DFT results

* pyrite platinum diphosphide: r2SCAN meta-GGA hole effective mass (harmonic mean over directions) 0.224 m_0
* Ti2CaPbO6 (#123): r2SCAN meta-GGA hole effective mass (harmonic mean over directions) 0.495 m_0
* ordered Zr0.25Ti0.75O2 (#115), -3.6% biaxial strain in the (110) plane: rev-vdW-DF2 (remark: doubtful) hole effective mass (harmonic mean over directions) 1.825 m_0
* SnPbZrTiO6 (Imm2), -1.2% biaxial strain in the (001) plane: DFT (PBEsol) hole effective mass (harmonic mean over directions) 0.535 m_0, E_strain 1.893 meV atom⁻¹, mean in-plane normal stress in the tension-positive convention -1.697 GPa
* BiAlScLaO6 (#6): DFT-LDA hole effective mass (harmonic mean over directions) 2.460 m_0
* Ga2AlAs3 (P3m1), on the lattice of Ga2AlP3: r2SCAN+D3(BJ) hole effective mass (harmonic mean over directions) 0.219 m_0
* ZrHfCa2O6 (#123): DFT-LDA (remark: doubtful) hole effective mass (harmonic mean over directions) 1.260 m_0
* Hf3ZrO8 (P-42m), -3% uniaxial strain along [001], other dimensions held: DFT (PBEsol) (remark: doubtful: two programs disagree under PBEsol) hole effective mass (harmonic mean over directions) 3.052 m_0, E_strain 10.99 meV atom⁻¹, applied uniaxial stress (σ > 0 for tension) -11.37 GPa
* M'-lutetium tantalate, +2% biaxial strain in the (001) plane: DFT (PBE) hole effective mass (harmonic mean over directions) 2.866 m_0
* ZnCd2MgS4 (#82): GLLB-SC hole effective mass (harmonic mean over directions) 0.509 m_0
* ordered W0.5Mo0.5S2 (#187), -1.5% biaxial strain in the (0001) plane: optB88-vdW hole effective mass (harmonic mean over directions) 0.750 m_0
* TaLaN2O (#69): DFT (PBEsol) hole effective mass (harmonic mean over directions) 0.296 m_0
* AlInPSb (#156): MS2 hole effective mass (harmonic mean over directions) 0.229 m_0
* α-gallium(III) oxide: DFT (PBE) hole effective mass (harmonic mean over directions) 1.416 m_0
* In2SeS (R3m): DFT-LDA (remark: doubtful: the gap is so narrow that the bands may be inverted) hole effective mass (harmonic mean over directions) 0.103 m_0
* trigonal Cr2NaK3O8, +2% uniaxial strain along [0001]: DFT-LDA (remark: doubtful) hole effective mass (harmonic mean over directions) 3.934 m_0
* ideal β-cristobalite GeO2 (Fd-3m): DFT (PBE) (remark: doubtful) hole effective mass (harmonic mean over directions) 1.855 m_0
* Zr6SiGeO16 (#5), on the lattice of Zr6TiGeO16: DFT (PBE) hole effective mass (harmonic mean over directions) 2.193 m_0
* AlBN2 (R3m), -2% biaxial strain in the (0001) plane: DFT (PBEsol) (remark: doubtful) hole effective mass (harmonic mean over directions) 0.736 m_0
* Ta2Ba2O7 (#227), on the lattice of Sr2Ta2O7: DFT (PBE) hole effective mass (harmonic mean over directions) 1.044 m_0
* Al2YLaO6 (#121), +2.4% biaxial strain in the (001) plane, other dimensions held: DFT (PBE) (remark: doubtful) hole effective mass (harmonic mean over directions) 2.499 m_0
* VGaRb4F12 (#164): r2SCAN+D3(BJ) (remark: doubtful) hole effective mass (harmonic mean over directions) 6.418 m_0
* WMoS2Se2 (P3m1), +1% biaxial strain in the (0001) plane: DFT-LDA hole effective mass (harmonic mean over directions) 0.672 m_0
* titanium orthosilicate (#3): DFT (PBE) (remark: doubtful) hole effective mass (harmonic mean over directions) 2.342 m_0
* MnLi2O2F (#9): DFT (PBEsol) (remark: doubtful: the gap is so narrow that the bands may be inverted) hole effective mass (harmonic mean over directions) 1.614 m_0
* ZrHf2S6, sheet, +1.5% biaxial strain in its plane: GLLB-SC hole effective mass (harmonic mean over directions) 0.310 m_0
* TlYRbCsCl6 (#216): DFT (PBEsol) hole effective mass (harmonic mean over directions) 0.586 m_0
* SnCd4SiO8 (#216): DFT (PBE) (remark: doubtful) hole effective mass (harmonic mean over directions) 1.393 m_0
* LaH2F (P4/mmm): optB88-vdW hole effective mass (harmonic mean over directions) 0.710 m_0
* Mg5S3SeTe (#160): DFT (PBEsol) hole effective mass (harmonic mean over directions) 0.447 m_0
* Al7P6As (#8): DFT (PBEsol) (remark: doubtful) hole effective mass (harmonic mean over directions) 0.335 m_0
* GaSc3O6 (#146), +3% biaxial strain in the (11-20) plane, other dimensions held: vdW-DF (remark: doubtful) hole effective mass (harmonic mean over directions) 1.473 m_0